bare GaN(10-10), ordered monolayer of the thiol C6H6S (R-SH → RS* + H*, R = phenyl, H* on a surface anion), 3.04 molecules per nm², 1 per cell by rev-vdW-DF2 (remark: not checked against measurements) => reaction energy per molecule (from the uncoated surface and the gas, negative if favourable) -3.01 eV, reaction energy per area (from the uncoated surface and the gas, negative if favourable) -9.1 eV/nm²
adsorbate-free Al(111) surface, ordered monolayer of the sulfonic acid C6H6O3S (R-SO3H → RSO3* + ½ H2, R = phenyl), 3.63 molecules/nm², 1 per cell by optB88-vdW on rev-vdW-DF2 geometries (remark: not checked against measurements; a thicker slab binds a little more weakly) => reaction energy per molecule (from the uncoated surface and the gas, negative if favourable) -2.52 eV
clean monoclinic ZrO₂(1̄11), ordered monolayer of the amine C6H7N (R-NH2 → RNH2*, R = phenyl), 2.25 molecules/nm², 1 per cell by optB88-vdW on rev-vdW-DF2 geometries (remark: not checked against measurements) => reaction energy per molecule (from the uncoated surface and the gas, negative if favourable) -1.74 eV
bare θ-TaN(0001), ending in Ta, ordered monolayer of the carboxylic acid C5H10O2 (R-COOH → RCOO* + ½ H2, R = butyl), 5.38 molecules per nm², 2 per cell by BEEF-vdW on rev-vdW-DF2 geometries (remark: not checked against measurements; the uncoated surface has a lower, rebuilt form; a carboxylate has bent over, and binds through its carbon too) => reaction energy per molecule (from the uncoated surface and the gas, negative if favourable) -2.44 eV
bare AlN(10-10), ordered monolayer of the thiol C11H24S (R-SH → RS* + H*, R = undecyl, H* on a surface anion), 3.24 molecules per nm², 1 per cell by r²SCAN+rVV10 on rev-vdW-DF2 geometries (remark: not checked against measurements) => reaction energy per molecule (from the uncoated surface and the gas, negative if favourable) -4.00 eV
bare NiAl(110), ordered monolayer of the amine C18H39N (R-NH2 → RNH2*, R = octadecyl), 3.46 molecules per nm², 2 per cell by optB88-vdW on rev-vdW-DF2 geometries (remark: not checked against measurements) => reaction energy per molecule (from the uncoated surface and the gas, negative if favourable) -2.84 eV
adsorbate-free Ru(101̄0) surface, ordered monolayer of the carboxylic acid C9H18O2 (R-COOH → RCOO* + ½ H2, R = octyl), 4.36 molecules/nm², 1 per cell by BEEF-vdW on rev-vdW-DF2 geometries (remark: not checked against measurements) => reaction energy per molecule (from the uncoated surface and the gas, negative if favourable) -2.07 eV, work function of the uncoated surface 4.96 eV
uncoated rutile-phase TiO₂(110), ordered monolayer of the thiol C7H8S (R-SH → RS* + H*, R = benzyl, H* on a surface anion), 3.49 molecules/nm², 2 per cell by optB88-vdW on rev-vdW-DF2 geometries (remark: not checked against measurements; sensitive to the slab's thickness; protons moved, so the layer isn't quite the equation's product) => reaction energy per molecule (from the uncoated surface and the gas, negative if favourable) -1.49 eV
clean β-Ga₂O₃(010) slab, ordered monolayer of the carboxylic acid C9H18O2 (R-COOH → RCOO* + H*, R = octyl, H* on a surface anion), 4.37 molecules/nm², 3 per cell by optB88-vdW on rev-vdW-DF2 geometries (remark: not checked against measurements; the uncoated surface has a lower, rebuilt form) => reaction energy per molecule (from the uncoated surface and the gas, negative if favourable) -3.31 eV
adsorbate-free Ag(111) surface, ordered monolayer of the alkyne C20H38 (R-C≡CH → RCC* + ½ H2, R = octadecyl), 3.97 molecules/nm², 2 per cell by optB88-vdW on rev-vdW-DF2 geometries (remark: not checked against measurements) => reaction energy per molecule (from the uncoated surface and the gas, negative if favourable) -2.12 eV
clean α-Al₂O₃(11̄02) surface, ordered monolayer of the phosphonic acid C10H6F17O3P (R-PO(OH)2 → RPO3H* + H*, R = 1H,1H,2H,2H-perfluorodecyl, H* on a surface anion), 2.05 molecules/nm², 1 per cell by r²SCAN+rVV10 on rev-vdW-DF2 geometries (remark: not checked against measurements) => reaction energy per molecule (from the uncoated surface and the gas, negative if favourable) -5.05 eV
bare Ir(111), ordered monolayer of the alcohol C18H38O (R-OH → RO* + ½ H2, R = octadecyl), 3.93 molecules per nm², 1 per cell by r²SCAN+rVV10 on rev-vdW-DF2 geometries (remark: not checked against measurements; a thicker slab probably binds a little more strongly) => reaction energy per molecule (from the uncoated surface and the gas, negative if favourable) -1.65 eV
adsorbate-free Ta(110) surface, ordered monolayer of the carboxylic acid C5H10O2 (R-COOH → RCOO* + ½ H2, R = butyl), 5.21 molecules/nm², 2 per cell by r²SCAN+rVV10 on rev-vdW-DF2 geometries (remark: not checked against measurements; a carboxylate has bent over, and binds through its carbon too) => reaction energy per molecule (from the uncoated surface and the gas, negative if favourable) -3.79 eV
H-passivated Si(110) surface with one H per top-layer Si, ordered monolayer of the alkyne C12H5F17 (Si-H* + R-C≡CH → Si-CH=CHR*, R = 1H,1H,2H,2H-perfluorodecyl), 3.19 molecules/nm², 2 per cell by rev-vdW-DF2 (remark: not checked against measurements) => reaction energy per molecule (from the uncoated surface and the gas, negative if favourable) -2.66 eV, reaction energy per area (from the uncoated surface and the gas, negative if favourable) -8.5 eV/nm²
bare Cu(100), ordered monolayer of the sulfonic acid C6H6O3S (R-SO3H → RSO3* + ½ H2, R = phenyl), 3.94 molecules per nm², 2 per cell by rev-vdW-DF2 (remark: not checked against measurements) => reaction energy per molecule (from the uncoated surface and the gas, negative if favourable) -1.65 eV, reaction energy per area (from the uncoated surface and the gas, negative if favourable) -6.5 eV/nm², work function of the uncoated surface 4.82 eV
bare wurtzite ZnO(10-10), ordered monolayer of the thiol C7H8S (R-SH → RS* + H*, R = benzyl, H* on a surface anion), 3.98 molecules per nm², 2 per cell by rev-vdW-DF2 (remark: not checked against measurements) => reaction energy per molecule (from the uncoated surface and the gas, negative if favourable) -2.22 eV, reaction energy per area (from the uncoated surface and the gas, negative if favourable) -8.8 eV/nm²